Calculated properties

Compound	Symmetry	Case	Theory	Ionization potential (IP) [eV]
α-quartz GeO₂(0001) slab	P3₂21, no. 154	thickness t = 9.5 Å	r2SCAN	8.69
monoclinic HfO₂(001) slab	P2₁/c, no. 14	thickness t = 10.3 Å	PBEsol	7.11
cesium rubidium oxide (CsRbO₂)	Imm2, no. 44	(100) face, thickness t = 4.2 Å	HSE06@PBE	3.18
Ge2SiH	-	sheet, with F for the outermost H	WC	6.81